PBEsol predicts that NbYSi2 [Pmc2_1] has a near-Fermi-level density of states (DOS, window half-width ≈ 0.2 eV) of 0.288 states/eV per atom.
optB88-vdW predicts that Si5C [I-4m2] (+2% uniaxial strain along [001], other dimensions held) has a near-Fermi-level density of states (DOS, window half-width ≈ 0.2 eV) of 0.025 states/eV per atom, an energy relative to the unstrained structure of 4.168 meV atom⁻¹ and an applied uniaxial stress (σ > 0 for tension) of 3.989 GPa.
PBE predicts that SrAl2Si2 [P-3m1] (+3% biaxial strain in the (0001) plane, other dimensions held) has a near-Fermi-level density of states (DOS, window half-width ≈ 0.2 eV) of 0.158 states/eV per atom, an energy relative to the unstrained structure of 18.77 meV atom⁻¹ and an average in-plane normal stress (+ tensile, − compressive) of 4.083 GPa.
PW91 predicts that RbCuAlN2 [P-4m2] (+1.5% biaxial strain in the (001) plane) has a near-Fermi-level density of states (DOS, window half-width ≈ 0.2 eV) of 0.592 states/eV per atom.
TPSS gives SrInN [P4_2/mmc] (lattice fixed to that of LiSrN) a near-Fermi-level density of states (DOS, window half-width ≈ 0.2 eV) of 0.426 states/eV per atom.
rSCAN predicts that NaCl-type silver fluoride (remark: doubtful) has a near-Fermi-level density of states (DOS, window half-width ≈ 0.2 eV) of 0.065 states/eV per atom.
r2SCAN+D4 gives CuAl3 [P4/mmm] a near-Fermi-level density of states (DOS, window half-width ≈ 0.2 eV) of 0.282 states/eV per atom, a mean magnitude of the group velocity on the Fermi surface of 10.58 10⁵ m/s and a structural energy difference relative to the C2/m form of -46.45 meV atom⁻¹.
PW91 gives AlInPSb [P3m1] a near-Fermi-level density of states (DOS, window half-width ≈ 0.2 eV) of 0.079 states/eV per atom.
RPBE predicts that orthorhombic iron tetraboride (at 7.5 GPa) has a near-Fermi-level density of states (DOS, window half-width ≈ 0.2 eV) of 0.335 states/eV per atom.
TPSS gives HfZr2C2N [P3m1] a near-Fermi-level density of states (DOS, window half-width ≈ 0.2 eV) of 0.167 states/eV per atom.
PBEsol gives Ti2ZrN3 [I4/mmm] (-2% (001) biaxial strain) a near-Fermi-level density of states (DOS, window half-width ≈ 0.2 eV) of 0.372 states/eV per atom, an energy relative to the unstrained structure of 18.45 meV atom⁻¹ and an average in-plane normal stress (+ tensile, − compressive) of -15.19 GPa.
PBEsol gives iron [Fm-3m] (+1.6% (001) biaxial strain) (remark: doubtful) a near-Fermi-level density of states (DOS, window half-width ≈ 0.2 eV) of 1.660 states/eV per atom, a mean magnitude of the group velocity on the Fermi surface of 3.674 10⁵ m/s, an energy relative to the unstrained structure of 7.035 meV atom⁻¹ and an average in-plane normal stress (+ tensile, − compressive) of 7.256 GPa.
LDA gives ZrMo3C2N2 [P-3m1] (+2% biaxial strain in the (11-20) plane) a near-Fermi-level density of states (DOS, window half-width ≈ 0.2 eV) of 0.378 states/eV per atom.
PBEsol gives zinc-blende MnSe [F-43m] (remark: not the ground state) a near-Fermi-level density of states (DOS, window half-width ≈ 0.2 eV) of 0.461 states/eV per atom, a mean magnitude of the group velocity on the Fermi surface of 2.148 10⁵ m/s, a spin polarization near the Fermi level of -39.01 % and a largest atomic spin magnetic moment of 4.295 μB.
PBEsol gives PbSi3CGe3 [R3m] (at 3 GPa) a near-Fermi-level density of states (DOS, window half-width ≈ 0.2 eV) of 0.255 states/eV per atom.
PBEsol predicts that CaBGeN [P4/nmm] has a near-Fermi-level density of states (DOS, window half-width ≈ 0.2 eV) of 0.147 states/eV per atom.